Simulation summary

bond scission of adsorbed CH₃CH that gives CH₂CH* and H* on molybdenum (111) | rev-vdW-DF2 (remark: this method missed its lab check) | Ea from the adsorbed reactant: 0.22 eV
InGaZnO₄ (P2/m), defect pair of a tin substitutional on gallium and a lithium substitutional on zinc, with its cations ordered, in its lowest form at each charge | HSE06 (remark: not checked against measurements) | (+1/0) level relative to the valence band maximum: 0.24 eV | rate of change with pressure of ET − EV for the (+1/0) level: -21 meV/GPa | rate of change with pressure of EC − ET for the (+1/0) level: 44 meV/GPa
K2NiF4-type Ba₂ZrO₄ | r2SCAN+rVV10 with PBEsol's Born charges and ε∞ (remark: functionals give different space groups) | εs (at 0 K): 34
parallel bilayer of H-MoTe2 midway between AbA BcB and AbA CaC stacking, sites lettered from the bottom, anions in capitals | r2SCAN+rVV10 (remark: not checked against measurements) | ΔE_tot w.r.t. AbA BcB stacking: 18.40 meV per unit cell | interlayer gap Δz between the interfacial atomic planes: 3.704 Å